Computed values

[r2SCAN meta-GGA] Sc2PtSn (Fm-3m): formation energy from the elements = -0.9 eV per atom
[r2SCAN with independent particles and HSE06's gap, where absorption reaches 1 per μm] Sn₂Ca₃O₇ (Cmc2₁) (remark: by direct transitions alone, 0.20 eV above the indirect gap): photon energy at which the absorption coefficient reaches 1 μm⁻¹ = 4.70 eV
[r2SCAN+rVV10] Ca₃SbBO₃ (P6₃/mmc), (0001) slab (remark: may be polar): E_surf = 1.3 J m⁻²
[r2SCAN's bands fitted to HSE06's (with spin-orbit coupling)] Al₂SiTe (I-42d): E_g used (HSE06+SOC) = 1.45 eV
[HSE06 hybrid DFT] Zn₃Mg₂SeS₄ (I-4m2), temperature: 300: largest principal value of the lattice thermal conductivity tensor at 300 K (HSE06, phonon BTE) = 15.91 W/(m K), isotopically pure mean κ_L at 300 K (HSE06, BTE) = 14.27 W/(m K), four-phonon scattering fraction for heat-carrying phonons at 300 K (BTE, HSE06) = 11.1 %, phonon MFP at 50% of cumulative κ_L at 300 K from the HSE06 Boltzmann transport equation = 115.1 nm, a-axis lattice thermal conductivity at 300 K (BTE, HSE06) = 15.91 W/(m K), κ_L along b at 300 K (BTE, HSE06) = 15.91 W/(m K)
[HSE06 hybrid DFT] wurtz-stannite CdAg₂GeS₄: formation energy from the elements = -0.5 eV per atom
[r2SCAN meta-GGA] B2 RhMn: α_sol (flat surface) = 38 %, visible light transmission (VLT) at 10 nm film thickness = 19 %, localized surface plasmon resonance quality factor −ε_1/ε_2 at 633 nm = 0.09, 633 nm reflectivity = 60 %, average interband ε_2 from 800 to 2500 nm = 44.4, volume-normalized absorption cross-section of a small spherical particle in water, averaged over λ = 700–1350 nm = 4.4 μm² per μm³
[r2SCAN meta-GGA] MnFeAl2 (P4/mmm): reflectance at a wavelength of 58.4 nm from time-dependent density functional theory = 7.1 %, reflectance at a wavelength of 30.4 nm from time-dependent density functional theory = 0.21 %, TD-DFT optical penetration depth δ_p at λ = 58.4 nm = 19.7 nm, TD-DFT optical penetration depth δ_p at λ = 30.4 nm = 46.2 nm
[r2SCAN+rVV10] Pb₃Au (I-42m), (1 1 0) slab: E_surf = 0.6 J m⁻²
[r2SCAN meta-GGA] In₃Ca₄Li (Im-3m): formation energy from the elements = -0.5 eV per atom
[DFT (PBEsol)] TiZr₃N₄ (R-3m): density ρ = 7.01 g/cm³, E_hull (compound itself excluded from the hull) = 37 meV per atom, DOS at the Fermi level = 0.34 per eV per atom
[r2SCAN meta-GGA] Y₂SiH (Cmcm): computed band gap E_g = 0.0 eV